With PBE0-D3(BJ)//ωB97X-D3(BJ), we obtain for the gas-phase dissociative ionization e⁻ + TiCl2(NEtMe) → TiCl2 + NEtMe⁺ (rearranged) + 2 e⁻ (remark: not checked against measurements) a thermochemical threshold energy at 0 K of 8.63 eV.
Calculations on the gas-phase dissociative ionization e⁻ + InCl3(NCMe) → InCl3 + MeCN⁺ + 2 e⁻ (NCMe: acetonitrile) with B2GP-PLYP-D3(BJ)//ωB97X-D3(BJ) (remark: not checked against measurements) yield a thermochemical threshold energy at 0 K of 13.05 eV.
With PBE0-D3(BJ)//ωB97X-D3(BJ), we obtain for the reaction RuOI(g) + e⁻ → RuO(g) + I⁻(g) (remark: not checked against measurements; a ground state's spin is unsure) a thermochemical threshold energy at 0 K of -0.42 eV.
Calculations on the gas-phase dissociative electron attachment e⁻ + ReO3F → ReO3⁻ + F with r²SCAN-D4//ωB97X-D3(BJ) (remark: not checked against measurements) yield a thermochemical threshold energy at 0 K of 2.41 eV.
With ωB97M-V//ωB97X-D3(BJ), we obtain for the gas-phase dissociative electron attachment e⁻ + Re(OH)4 → Re(OH)3⁻ + OH (remark: not checked against measurements) a thermochemical threshold energy at 0 K of 2.78 eV.
With B2GP-PLYP-D3(BJ)//ωB97X-D3(BJ), we obtain for the gas-phase dissociative electron attachment e⁻ + MoPhF5 → MoPhF4⁻ + F (remark: not checked against measurements) a thermochemical threshold energy at 0 K of 0.27 eV.
With ωB97M-V//ωB97X-D3(BJ), we obtain for the gas-phase dissociative ionization e⁻ + InMe(NEt2) → InMe⁺ + NEt2 + 2 e⁻ (remark: not checked against measurements) a thermochemical threshold energy at 0 K of 8.42 eV.
Calculations on the gas-phase DI channel e⁻ + GaFBr → 2e⁻ + GaF⁺ + Br with PBE0-D3(BJ)//ωB97X-D3(BJ) (remark: not checked against measurements) yield a thermochemical threshold energy at 0 K of 11.94 eV.
With B2GP-PLYP-D3(BJ)//ωB97X-D3(BJ), we obtain for the gas-phase dissociative electron attachment e⁻ + ZnMe(NEt2) → Zn(NEt2)⁻ + CH3 (remark: not checked against measurements) a thermochemical threshold energy at 0 K of 1.93 eV.
Calculations on the electron-impact fragmentation of SbOCl<sub>2</sub> gas into the cation SbOCl⁺ and the atomic anion Cl⁻ with PBE0-D3(BJ)//ωB97X-D3(BJ) (remark: not checked against measurements) yield a thermochemical threshold energy at 0 K of 8.22 eV.
With ωB97M-V//ωB97X-D3(BJ), we obtain for the reaction Mn(CO)₃(g) + e⁻ → Mn(CO)₂⁻(g) + CO⁺(g) + e⁻ (remark: not checked against measurements; a ground state's spin is unsure; spin-contaminated) a thermochemical threshold energy at 0 K of 14.40 eV.
Calculations on the gas-phase dissociative ionization e⁻ + GeMe2Cl → GeMeCl⁺ + CH3 + 2 e⁻ with PBE0-D3(BJ)//ωB97X-D3(BJ) (remark: not checked against measurements) yield a thermochemical threshold energy at 0 K of 10.44 eV.
Calculations on the gas-phase dissociative ionization e⁻ + SnF4 → SnF3⁺ + F + 2 e⁻ with PBE0-D3(BJ)//ωB97X-D3(BJ) (remark: not checked against measurements) yield a thermochemical threshold energy at 0 K of 14.53 eV.
With CCSD(T)//ωB97X-D3(BJ), we obtain for the gas-phase dissociative ionization e⁻ + c-C4F6 → C4F5 (SMILES F[C]1C(F)=C(F)C1(F)F) + F⁺ + 2 e⁻ (parent molecule: hexafluorocyclobutene) a thermochemical threshold energy at 0 K of 22.30 eV.
With ωB97M-V//ωB97X-D3(BJ), we obtain for the gas-phase dissociative ionization e⁻ + SiF(NMe2)2 → Si(NMe2)2⁺ + F + 2 e⁻ (remark: not checked against measurements) a thermochemical threshold energy at 0 K of 12.09 eV.
With B2GP-PLYP-D3(BJ)//ωB97X-D3(BJ), we obtain for the gas-phase dipolar dissociation e⁻ + Ru(CO)<sub>4</sub>(NH<sub>3</sub>) → Ru(CO)<sub>3</sub>(NH<sub>3</sub>)⁻ + CO⁺ + e⁻ (remark: not checked against measurements) a thermochemical threshold energy at 0 K of 14.43 eV.
With ωB97M-V//ωB97X-D3(BJ), we obtain for the gas-phase ion-pair formation e⁻ + GeH2(NCMe) → GeH(NCMe)⁺ + H⁻ + e⁻ (NCMe: acetonitrile) (remark: not checked against measurements) a thermochemical threshold energy at 0 K of 8.18 eV.
With r²SCAN-D4//ωB97X-D3(BJ), we obtain for the gas-phase dipolar dissociation e⁻ + BeBr → Be⁺ + Br⁻ + e⁻ (remark: not checked against measurements) a thermochemical threshold energy at 0 K of 9.08 eV.
With B2GP-PLYP-D3(BJ)//ωB97X-D3(BJ), we obtain for the reaction WH<sub>6</sub>(g) + e⁻ → WH<sub>5</sub>(g) + H⁻(g) (remark: not checked against measurements) a thermochemical threshold energy at 0 K of 2.18 eV.
Calculations on the gas-phase dissociative ionization e⁻ + SiF3O → SiF3⁺ + O + 2 e⁻ with ωB97M-V//ωB97X-D3(BJ) (remark: not checked against measurements) yield a thermochemical threshold energy at 0 K of 14.02 eV.
With r²SCAN-D4//ωB97X-D3(BJ), we obtain for the gas-phase dissociative electron attachment e⁻ + tBuCl → CH3CClCH3⁻ + CH3 (parent molecule: tert-butyl chloride) (remark: not checked against measurements) a thermochemical threshold energy at 0 K of 2.91 eV.
With B2GP-PLYP-D3(BJ)//ωB97X-D3(BJ), we obtain for the gas-phase dissociative ionization e⁻ + ReO2(OMe) → ReO(OMe) + O⁺ + 2 e⁻ (remark: not checked against measurements) a thermochemical threshold energy at 0 K of 20.82 eV.
With CCSD(T)//ωB97X-D3(BJ), we obtain for the gas-phase dissociative ionization e⁻ + CN → N⁺ + C + 2 e⁻ (parent molecule: cyano radical) (remark: not checked against measurements) a thermochemical threshold energy at 0 K of 22.05 eV.
With r²SCAN-D4//ωB97X-D3(BJ), we obtain for the gas-phase dissociative electron attachment e⁻ + TaEtCl2 → TaCl2⁻ + C2H5 (remark: not checked against measurements; a ground state's spin is unsure) a thermochemical threshold energy at 0 K of 1.54 eV.
Calculations on the gas-phase dissociative electron attachment e⁻ + SiF(OMe)3 → SiF(OMe)2⁻ + OCH3 with r²SCAN-D4//ωB97X-D3(BJ) (remark: not checked against measurements) yield a thermochemical threshold energy at 0 K of 3.49 eV.
Calculations on the gas-phase dissociative ionization e⁻ + Fe(allyl) → Fe⁺ + allyl + 2 e⁻ with CCSD(T)//ωB97X-D3(BJ) (remark: not checked against measurements; a ground state's spin is unsure) yield a thermochemical threshold energy at 0 K of 9.20 eV.
Calculations on the gas-phase dissociative electron attachment e⁻ + ReO2Me → ReO2 + CH3⁻ with PBE0-D3(BJ)//ωB97X-D3(BJ) (remark: not checked against measurements) yield a thermochemical threshold energy at 0 K of 3.40 eV.
Calculations on the gas-phase dissociative ionization e⁻ + ZrMeCl2 → ZrCl2 + CH3⁺ + 2 e⁻ with B2GP-PLYP-D3(BJ)//ωB97X-D3(BJ) (remark: not checked against measurements) yield a thermochemical threshold energy at 0 K of 12.89 eV.
With B2GP-PLYP-D3(BJ)//ωB97X-D3(BJ), we obtain for the gas-phase reaction e + GaCl(NH<sub>3</sub>) → NH<sub>3</sub>⁺ + GaCl + 2e (remark: not checked against measurements) a thermochemical threshold energy at 0 K of 10.44 eV.
With PBE0-D3(BJ)//ωB97X-D3(BJ), we obtain for the gas-phase dissociative ionization e⁻ + PhNMe2 → C7H8N (SMILES C[N]c1ccccc1) + CH3⁺ + 2 e⁻ (parent molecule: N,N-dimethylaniline) a thermochemical threshold energy at 0 K of 12.89 eV.
With B2GP-PLYP-D3(BJ)//ωB97X-D3(BJ), we obtain for the gas-phase ion-pair formation e⁻ + NiCl2(cod) → NiCl(cod)⁺ + Cl⁻ + e⁻ (cod: 1,5-cyclooctadiene) (remark: not checked against measurements; a ground state's spin is unsure) a thermochemical threshold energy at 0 K of 6.52 eV.
With CCSD(T)//ωB97X-D3(BJ), we obtain for the electron-impact fragmentation of TiH<sub>2</sub>Cl gas into the cation TiHCl⁺ and the atomic anion H⁻ (remark: not checked against measurements) a thermochemical threshold energy at 0 K of 9.68 eV.